Calculations on Rh₄Pt₃ (space group Imm2) with BEEF-vdW (remark: doubtful: it includes the strain energy of another functional's geometry) yield an E_form of 0.03 eV per atom.

Calculations on n = 2 Ruddlesden–Popper Sr₃Ti₂O₇ (ε_biax = -4.5% in the (110) plane) with HSE06 hybrid DFT yield a theoretical band-gap energy of 3.35 eV. In experiments on unstrained Sr3Ti2O7 (layered perovskite, I4/mmm), the band gap is 3.2 eV.

Calculations on FeCo₂Ni (space group P4/mmm) with EAM (force field) yield a volume of 11.2 Å³ per atom.

With AM05, we obtain for ZrTi2Nb6 (space group C2/m) a DOS within ~0.2 eV of EF of 1.625 states/eV per atom.

With DFT (PBEsol), we obtain for SnSbSe₂ (space group P2₁/m) a DOS within ~0.2 eV of EF of 0.173 states/eV per atom.

Calculations on Ga₇N₂P₅ (space group I-4m2) (ε_[001] = +2.25%, uniaxial) with SCAN+rVV10 yield a theoretical band-gap energy of 0.52 eV.

With DFT (PBEsol), we obtain for stillwellite-type lead borophosphate (ε_biax = -1.2% in the (10-10) plane) a median optical transition energy E_med of 8.963 eV, an E(ε) − E(0) of 2.405 meV per atom and an average in-plane stress (σxx + σyy)/2 (tensile > 0) of -2.493 GPa.

With PBEsol+DMFT, we obtain for MgMnMo₂O₈ (space group P2) (+1% equibiaxial strain in (010), other strain components zero) a largest persistent d-electron local moment in the paramagnet of 4.787 μ_B and a largest instantaneous d-electron local moment of 4.810 μ_B.

With MACE-MPA-0+D3(BJ) (machine-learned potential), we obtain for TiS₅ (space group Cmcm) a volume of 20.5 Å³ per atom.

Calculations on KPH (space group P1) (ε_[100] = +1.5%, uniaxial) with TASK (remark: doubtful) yield a harmonic mean of the directional hole effective masses of 2.424 m₀.

Calculations on Pt₅NiPd₄ (space group P4/mmm) with PET-OMat-S (machine-learned potential) yield a VRH shear modulus G of 53.55 GPa, a VRH-averaged elastic modulus E of 147.8 GPa, a C11 of 308.3 GPa, a C12 of 140.0 GPa, a C13 of 178.9 GPa and a C33 of 240.2 GPa.

With PET-OMat-S+D3(BJ) (machine-learned potential), we obtain for ordered MoS₀.₅Se₁.₅ (space group P3m1) a volume of 19.1 Å³ per atom.